Computed values

r²SCAN run on CaZnS2 (space group Pna21) finished: incompressibility = 53 GPa
r²SCAN+rVV10 run on InAl2As3 (space group Cmc21) finished: incompressibility = 71 GPa
r²SCAN+rVV10 run on TlPb7Te8 (space group Fm-3m) finished: enthalpy of formation = -0.45 eV per atom
r²SCAN+rVV10 run on Cu2MgSiTe4 (space group I-4) finished: magnetization M = 0.00 μB/atom
r²SCAN run on beta-PbTeO3 finished: energy gain upon hole self-trapping = 0.41 eV, STH level depth = 1.42 eV
HSE06 with spin-orbit coupling where it matters, averaged at 300 K, over all directions run on MgBe4Se2S3 (space group Cmc21), carriers: holes finished: avg. mh* at the HSE06 level = 0.68 m0
HSE run on InAs2O6 (space group P21/c) finished: enthalpy of formation = -1.38 eV per atom
r²SCAN run on Li2TiN2 (space group I41/acd) finished: incompressibility = 77 GPa
HSE run on HgGa2O4 (space group Fd-3m) finished: magnetization M = 0.00 μB/atom
r²SCAN run on (01-15) Rh5Ge3 surface (space group R-3m) finished: workfunction = 4.77 eV
r²SCAN run on Ga(OH)2F (space group P21/c) finished: interband spacing to the next-higher band at the electron band edge = 2.43 eV, smallest energy separation to the next band among states near the valence band maximum = 0.00 eV, mh* along the lightest direction = 8.50 m0, largest principal effective mass of holes = 20.87 m0, energy separation between the VBM and the opposite-spin valence band edge = 0.00 eV, energy separation to the next band at the valence band maximum = 0.14 eV
r²SCAN+rVV10 run on SrZrSb (space group P4/nmm) (remark: the magnetic order is undecided) finished: largest atomic magnetic moment = 0.12 Bohr magnetons, saturation magnetization = 0.00 T, Fermi-level spin polarization magnitude = 0.00 %, energy advantage of parallel spin alignment over the best alternative arrangement = -0.6 meV per magnetic atom
r²SCAN run on (100) Li2Hf6Os5Cu2Sb6 surface (space group C2), another cut (remark: may be polar) finished: surface energy per unit area = 1.56 J m⁻²
r²SCAN run on Ta7Se2S (space group Cm) finished: magnetization M = 0.00 μB/atom
RPBE run on (010) K4W4O13 surface (space group Cmcm) (remark: on (010), next to O) finished: dissociative adsorption barrier of gas-phase H2 (RPBE) = 2.66 eV, H2 dissociation TS energy (RPBE) = 2.66 eV
r²SCAN+rVV10 run on CsSe3S3 (space group P-1) finished: volume per atom = 30.6 Å3/atom
r²SCAN run on Sc6SbSe4 (space group Cmcm) finished: computed bandgap energy = 0.00 eV
r²SCAN run on Pd4B (space group P63/mmc) finished: volume per atom = 13.8 Å3/atom
r²SCAN run on Al3O4(OH) (space group C2) finished: electronic dielectric permittivity εel (r2SCAN meta-GGA) = 3.00
r²SCANh run on MgUZr22O24N16 (space group Pm) finished: computed bandgap energy = 2.70 eV
r²SCAN run on (001) Li8TaO6 surface (space group P-1) (remark: on (001), next to Li) finished: r2SCAN E_act for surface dissociation of CH4 (gas-phase initial state) = 1.24 eV, final-state energy for CH4 dissociation onto adjacent sites (r2SCAN) = -0.98 eV, r2SCAN transition-state energy for CH4 dissociation = 1.24 eV
r²SCAN run on (010) CoAlGeO5 surface (space group P-1), no spin finished: surface energy per unit area = 1.43 J m⁻²
r²SCAN run on V2Ni7 (space group C2/m) finished: magnetization M = 0.00 μB/atom
r²SCAN run on Y4BiSb3 (space group Pm-3m) finished: incompressibility = 62 GPa